1. ScYN2(110) [P4/mmm, No. 123], thickness t = 7.1 Å: DFT (PBE) average nearest-neighbour interatomic distance 2.276 Å, film thickness measured between the outermost atomic centers 4.779 Å, min. internuclear distance 2.187 Å
2. Cr2GaC MAX phase [P63/mmc], (11-20) surface, 4.3 Å film: DFT (PBEsol) (remark: doubtful) average nearest-neighbour interatomic distance 2.045 Å, film thickness measured between the outermost atomic centers 3.068 Å, min. internuclear distance 1.845 Å
3. SnO2, (100) film, about 11 Å thick, with Se for the outermost O: DFT (PBEsol) average nearest-neighbour interatomic distance 2.113 Å, thickness between the outermost atoms 12.03 Å, nearest-neighbor distance between a substituted site and the rest of the film 2.571 Å
4. thortveitite-type Mg2As2O7(110), thickness t = 5.2 Å: DFT (PBE) average nearest-neighbour interatomic distance 1.770 Å, film thickness measured between the outermost atomic centers 4.290 Å, min. internuclear distance 1.698 Å
5. ordered RbCl0.5I0.5(110) [P4/mmm, No. 123], thickness t = 14.6 Å: r2SCAN meta-GGA average nearest-neighbour interatomic distance 3.483 Å, film thickness measured between the outermost atomic centers 12.54 Å, min. internuclear distance 3.285 Å
6. CaZn2P2(11-20) [P-3m1, No. 164], thickness t = 8.0 Å: r2SCAN meta-GGA average nearest-neighbour interatomic distance 2.473 Å, film thickness measured between the outermost atomic centers 6.191 Å, min. internuclear distance 2.349 Å
7. KLaHf2O6(100) [I-42m, No. 121], thickness t = 5.7 Å: DFT (PBEsol) average nearest-neighbour interatomic distance 2.092 Å, film thickness measured between the outermost atomic centers 4.711 Å, min. internuclear distance 1.925 Å
8. TaNb2Al9 [Immm], (001) surface, 5.7 Å film: r2SCAN meta-GGA average nearest-neighbour interatomic distance 2.698 Å, film thickness measured between the outermost atomic centers 3.840 Å, min. internuclear distance 2.682 Å
9. Ni2TlS2, (101) thin film, t ≈ 7 Å, outermost S atoms replaced with Se: DFT (PBEsol) average nearest-neighbour interatomic distance 2.341 Å, thickness between the outermost atoms 6.194 Å, nearest-neighbor distance between a substituted site and the rest of the film 2.249 Å
10. Ag2Al3(001) [C2/m, No. 12], thickness t = 15.0 Å: DFT (PBE) average nearest-neighbour interatomic distance 2.693 Å, film thickness measured between the outermost atomic centers 13.28 Å, min. internuclear distance 2.675 Å
11. beta-Y2Si2O7 [C2/m], (110) surface, 10.8 Å film: DFT (PBE) average nearest-neighbour interatomic distance 1.746 Å, film thickness measured between the outermost atomic centers 9.688 Å, min. internuclear distance 1.626 Å
12. Sc2SeTe2 [R-3m], sheet, 2 layers: PBE+D3(BJ) average nearest-neighbour interatomic distance 2.818 Å, thickness between the outermost atoms 16.39 Å, average interlayer spacing 9.712 Å
13. PdNiGeSi(010) [Pmn2_1, No. 31], thickness t = 16.6 Å: DFT-LDA average nearest-neighbour interatomic distance 2.337 Å, film thickness measured between the outermost atomic centers 15.73 Å, min. internuclear distance 2.241 Å
14. Pb4GeSeTe4(11-20) [R3m, No. 160], thickness t = 8.8 Å: DFT (PBEsol) average nearest-neighbour interatomic distance 2.902 Å, film thickness measured between the outermost atomic centers 7.173 Å, min. internuclear distance 2.522 Å
15. Pt3S2Se4(010) [C2/m, No. 12], thickness t = 16.7 Å: DFT (PBEsol) average nearest-neighbour interatomic distance 2.409 Å, film thickness measured between the outermost atomic centers 14.95 Å, min. internuclear distance 2.314 Å
16. NiSb2 [Pnnm], (001) surface, 7.8 Å film: DFT (PBE) average nearest-neighbour interatomic distance 2.485 Å, film thickness measured between the outermost atomic centers 5.760 Å, min. internuclear distance 2.462 Å